* rhombohedral NaY₂F₇ [R-3m]: DFT-r2SCAN G-modulus 35 GPa, Young's modulus E 89 GPa
* triclinic NaLi₂Ga₄SbTe₆ [P1]: DFT-r2SCAN net spin moment 0.00 μB per atom
* orthorhombic CdTe [Pnnm]: r²SCAN+rVV10 G-modulus 12 GPa, Young's modulus E 32 GPa; vs measured: CdTe (F-43m): shear modulus 14.2 GPa; CdTe (zincblende, F-43m): Young's modulus 37 GPa
* tetragonal Pr₆Pt₄Sn₃ [I4/mcm]: DFT-r2SCAN mean atomic volume 27.0 Å3/atom
* monoclinic HgZnGa₃As₃Se₂ [Cc]: DFT-r2SCAN ρ_calc 5.95 g/cm³, energy relative to competing phases 29 meV/atom, cohesive energy of the solid 2.89 eV atom⁻¹
* (101) tetragonal CaPb₃W₄O₁₆ surface [P-4]: DFT-r2SCAN surface energy per unit area 0.40 J m⁻²
* Ti2BO [I41/amd]: DFT-r2SCAN bulk modulus K 219 GPa
* monoclinic Ba₂₄(BO₃)₈P₇F [Cm]: DFT-HSE06 calculated energy gap including spin-orbit interaction 0.92 eV
* (001) tetragonal Ni₂GaSi₂ surface [I4/mmm], spin polarization neglected: DFT-r2SCAN work function φ 4.56 eV
* tetragonal CsSc₁₆N₁₆ [I4/mmm]: DFT-r2SCAN mean atomic volume 12.4 Å3/atom
* δ-AuSn: r²SCAN+rVV10 ΔEf -0.14 eV atom⁻¹; vs measured: formation enthalpy -30.5 kJ/mol (hexagonal, 298 K)
* (101) rutile PdF₂ surface [P4₂/mnm], slab: large: the study of adsorption in HSE06+D4 (starting from r²SCAN's structures) HSE06-D4 adsorption energy of H₂O -1.08 eV
* Cs2WO(O2)F4 [P-1]: r²SCAN+rVV10 single-particle level of the hole polaron measured from the VBM 2.83 eV, self-trapped hole (STH) binding energy 1.34 eV
* O1-CoO2 [P-3m1]: r²SCAN+U+rVV10 (remark: the magnetic order is undecided) net spin moment 0.00 μB per atom
* (10-11) hexagonal NaSrAs surface [P-62m]: DFT-r2SCAN surface energy per unit area 0.66 J m⁻²
* orthorhombic Mg₂CoNiIr₂ [Ama2], neutral vacancy on the Mg sublattice: DFT-r2SCAN vacancy-induced change in total magnetic moment 0.22 μ_B
* rhombohedral ZnMn(BO₃)₂ [R-3]: r²SCAN+rVV10 largest atomic magnetic moment 2.52 μ_B, magnetisation μ0M 0.00 T, energetic preference for ferromagnetism over the lowest-lying alternative ordering -1 meV per magnetic atom
* KTa3Si6N12 [P-62m]: r²SCAN+rVV10 net spin moment 0.00 μB per atom
* ScNiAs [P-62m]: DFT-r2SCAN ΔEf -1.05 eV atom⁻¹
* trigonal Bi₂Cu₄Sc₃O₆ [P-3m1]: DFT-r2SCAN net spin moment 0.00 μB per atom
* orthorhombic CaCoSi [Pnma]: DFT-r2SCAN mean atomic volume 16.7 Å3/atom
* orthorhombic Cs₇SbTe₂ [Immm]: DFT-HSE06 calculated smallest direct band-gap energy Eg,dir 1.04 eV, calculated energy gap including spin-orbit interaction 0.93 eV
* (10-12) rhombohedral W₉C₄ surface [R32]: DFT-r2SCAN surface energy per unit area 3.19 J m⁻²
* BaCaMg4N4 [P-3m1]: DFT-r2SCAN ρ_calc 3.83 g/cm³, energy relative to competing phases 48 meV/atom, cohesive energy of the solid 3.87 eV atom⁻¹